First-principles data

Crystal, Space group, System, Method, Remark, Local spin population from Voronoi analysis [electrons]
c-Si, -, "pair made of a substitutional Al dopant and interstitial O, charge 0, spin 1/2, about Cs symmetry, nucleus: Si with 4 Si at 2.35 to 2.36 Å, 3.64 Å from the atom with the most spin", PBEsol on HSE06 geometries, this charge is never the stable one; probably depends on the cell's size; sensitive to the k-mesh, 0.032
4H-SiC, P6₃mc, "pair made of a B-on-C substitution and a C interstitial, 4H polytype, charge 0, spin 1/2, on the quasi-cubic site of C, about Cs symmetry, nucleus: Si with 3 C at 1.86 to 1.87 Å and 1 B at 1.87 Å, 2.88 Å from the atom with the most spin", PBEsol on HSE06 geometries, this charge is never the stable one, 0.060